We ran B2GP-PLYP-D3(BJ)//ωB97X-D3(BJ) on the gas-phase dissociative ionization e⁻ + InMe(PH3) → In(PH3)⁺ + CH3 + 2 e⁻ (remark: not checked against measurements) and found that its thermochemical threshold energy at 0 K is 7.33 eV. When PH₃ on GaN(0001) where each top Ga atom carries either NH₂ (three in four) or NH₃ (one in four) (undissociated, 0.95 molecules/nm²) is calculated with ωB97M-V//r2SCAN+rVV10 (remark: not checked against measurements; the slab has an unscreened polarization field), the adsorption energy (negative if bound) is -0.24 eV. We ran transition-state theory on r2SCAN+rVV10 on the reaction RuCpEt(CO)2 → Ru(C5H5)Et(CO)* + CO (RuCpEt(CO)2 = dicarbonyl(cyclopentadienyl)(ethyl)ruthenium) at a full inhibitor layer of (dimethylamino)trimethylsilane (bound by SiMe3(NMe2) + H* → SiC3H9* + C2H7N; 2.8 per nm²) on amorphous SiO2 with 4.1 OH per nm² (1.45 nm² cell, gas at 10 Pa) (remark: not checked against measurements; from a constrained structure, not a true saddle; one patch of a glass that a learned potential made; the final products' energy is unknown; the slab has a lower form; with estimated vibrations) and found that its log10 of the net rate per site in s⁻¹, ignoring competing reactions (150 °C) is -50.2, its log10 of the net rate per site in s⁻¹, ignoring competing reactions (250 °C) is -40.8 and its log10 of the net rate per site in s⁻¹, ignoring competing reactions (350 °C) is -34.4. When Cu at an interstitial site (Cuᵢ) in Ge₄Se₃S [No. 2] (ordered alloy) is calculated with r2SCAN+rVV10 with HSE06 band edges + a hydrogenic model with r2SCAN's band mass (remark: a lower state may be missing; less sure for a partly filled d or f shell), the transition level above valence band (+1/0) is 1.44 eV and the transition level below conduction band (+1/0) is 0.01 eV.